Calculated properties

Within SG4, the WYO₄ (010) surface (C2/c) (film 10.9 angstroms in thickness) is found to have a WF of 3.4 eV.

the V₃C₂ (010) surface (Cmcm) (film 18.6 angstroms in thickness) was studied in hybrid DFT (HSE06), where its WF equals 4.7 eV.